[optB86b-vdW on r2SCAN geometries] Al3Sc (Pm-3m), substitutional Ca on the Sc site (remark: not checked against measurements): heat of solution of calcium (references: bulk Ca and bulk Sc) = 1.18 eV
[RPBE on rescaled r2SCAN geometries] MoP (P-6m2), B interstitial, most stable position, B coordination: 3 P + 6 Mo, B precursor: B2H6, by-product: H2 (remark: not checked against measurements): dissolution energy neglecting zero-point vibrations = 2.50 eV, zero-point-corrected dissolution energy (zero-point term from r²SCAN) = 2.17 eV
[r2SCAN+rVV10 on r2SCAN geometries] interstitial Ta in a-SiCN:H with 39 at.% H, +1 charge state, Fermi level at the middle of the gap, averaged over supercells using the most stable site in each (remark: not checked against measurements; the glass is a bond-switching model): solution energy with respect to elemental bulk Ta = 2.06 eV, E_sol vs. isolated Ta atom = -6.24 eV
[r²SCAN] ZrC (Fm-3m), substitutional Pd on the C site, chemical potentials bounded by the elemental phases or spontaneous vacancy formation, competing compounds not considered (remark: not checked against measurements): solution energy of Pd under Zr-rich conditions, relative to bulk Pd = 2.31 eV, solution energy of Pd under C-rich conditions, relative to bulk Pd = 3.45 eV
[PBEsol on r2SCAN geometries] excess Sn atom in non-crystalline La2O3, +1 charge state, Fermi level at the middle of the gap, averaged over supercells using the most stable site in each (remark: not checked against measurements; a learned potential made the glass; charge or spin leaves the guest in some cells; the glass settled further in some cells; this method may prefer other sites): solution energy with respect to elemental bulk Sn = 0.62 eV, E_sol vs. isolated Sn atom = -2.94 eV
[r2SCAN+rVV10 on r2SCAN geometries] extra Ir atom in amorphous SiOₓ with x = 1.5, +2 charge state, Fermi level at the middle of the gap, averaged over supercells using the most stable site in each (remark: not checked against measurements; the glass is a bond-switching model; the glass settled further in some cells): solution energy with respect to elemental bulk Ir = 4.19 eV, E_sol vs. isolated Ir atom = -3.38 eV
[r²SCAN] NbSi2 (P6_222), Sb interstitial (remark: not checked against measurements; it pushes an atom of Si off its site): Sb defect formation energy (reference: elemental bulk Sb) = 4.49 eV
[r2SCAN+rVV10 on rescaled r2SCAN geometries] Ti2N (P4_2/mnm), bound I–vacancy pair, with the vacancy on the N site,, I (8 Ti, 3 N neighbours), host Ti moved off lattice sites, vacancy formation included, I vs. HI minus released H2, N vs. elemental N (remark: not checked against measurements): dissolution energy neglecting zero-point vibrations = 10.12 eV, zero-point-corrected dissolution energy (zero-point term from r²SCAN) = 10.15 eV
[RPBE on r2SCAN geometries] PtAl2 (Fm-3m), Na on Al's site (remark: not checked against measurements): heat of solution of sodium (references: bulk Na and bulk Al) = 1.87 eV
[PBEsol on r2SCAN geometries] excess Sn atom in non-crystalline Cu50Zr50, starting positions at the largest voids, after relaxation, mean over sites (remark: not checked against measurements; a learned potential made the glass): solution energy with respect to elemental bulk Sn = -0.47 eV
[PBEsol on r2SCAN geometries] Ta2N (P-31m), Be interstitial (remark: not checked against measurements): Be defect formation energy (reference: elemental bulk Be) = 2.26 eV
[HSE06 on r2SCAN geometries] an extra Ir atom in amorphous GeS2, charge +1, Fermi level at mid-gap, mean over cells' lowest sites (remark: not checked against measurements; a learned potential made the glass; the guest binds to a flaw of the glass in some cells; the glass settled further in some cells): E_sol vs. isolated Ir atom = -6.22 eV
[PBEsol on r2SCAN geometries] Ta4N3 (I4/mmm), Al on N's site, vacancy-ordered rock-salt structure, the lowest of the inequivalent sites (remark: not checked against measurements): Al impurity formation energy, referenced to bulk Al and N2 = 7.95 eV
[HSE06 on r2SCAN geometries] excess Ni atom in non-crystalline ZrSiO4, +3 charge state, Fermi level at the middle of the gap, averaged over supercells using the most stable site in each (remark: not checked against measurements; a learned potential made the glass; charge or spin leaves the guest in some cells; an electronic state is unsure; this method may prefer other sites): E_sol vs. isolated Ni atom = -1.88 eV
[optB86b-vdW on r2SCAN geometries] Ru2Al3 (I4/mmm), substitutional Pt on the Ru site (remark: not checked against measurements): heat of solution of platinum (references: bulk Pt and bulk Ru) = -0.88 eV
[PBEsol on r2SCAN geometries] Pd2Si (P-62m), Re interstitial (remark: not checked against measurements; it pushes an atom of Pd off its site): Re defect formation energy (reference: elemental bulk Re) = 2.75 eV
[rev-vdW-DF2 on r2SCAN+rVV10 geometries] carbon-doped oxide (SiCOH) with one CH3 per Si (amorphous Si22C22O33H66 model), one Kr atom, lowest-energy site in one cell, centered 2.09 Å from the nearest atom of the pristine glass, shortest contact Kr–H 2.81 Å (remark: not checked against measurements; the glass is a bond-switching model): binding energy of the dissolved species in the host (free gas as zero, negative if bound) = -0.14 eV
[PBEsol on r2SCAN geometries] Ni2Al3 (P-3m1), substitutional Cu on the Al site, most favorable crystallographically distinct site, rich conditions limited only by the pure elements or spontaneous vacancies, no other intermetallics or compounds included (remark: not checked against measurements): solution energy of Cu under Ni-rich conditions, relative to bulk Cu = 0.26 eV, solution energy of Cu under Al-rich conditions, relative to bulk Cu = 1.30 eV
[RPBE on r2SCAN geometries] CuAl2 (I4/mcm), Re on Cu's site (remark: not checked against measurements): heat of solution of rhenium (references: bulk Re and bulk Cu) = 0.49 eV
[PBEsol on r2SCAN geometries] Ta2C (P-3m1), Nb interstitial (remark: not checked against measurements; a lower, disordered structure isn't counted): Nb defect formation energy (reference: elemental bulk Nb) = 7.86 eV
[r²SCAN] Ta2AlC (P6_3/mmc), substitutional Sn on the Al site (remark: not checked against measurements): heat of solution of tin (references: bulk Sn and bulk Al) = 0.65 eV
[r²SCAN] ZrB2 (P6/mmm), substitutional Ag on the Zr site, chemical potentials bounded by the elemental phases or spontaneous vacancy formation, competing compounds not considered (remark: not checked against measurements; may not be converged with the cell's size): solution energy of Ag under Zr-rich conditions, relative to bulk Ag = 5.96 eV, solution energy of Ag under B-rich conditions, relative to bulk Ag = 2.76 eV
[PBEsol on r2SCAN geometries] W2C (P-31m), interstitial Cr (remark: not checked against measurements): Cr defect formation energy (reference: elemental bulk Cr) = 4.06 eV
[r2SCAN+rVV10] amorphous SiO2 of ordinary density, built by bond switching, one Xe atom, at one cell's lowest site, centred 3.22 Å from the nearest atom of the undisturbed glass, closest contact Xe to O 3.30 Å (remark: not checked against measurements; the glass is a bond-switching model): binding energy of the dissolved species in the host (free gas as zero, negative if bound) = -0.25 eV, zero-point energy (ZPE) contribution to the energy of solution = 0.01 eV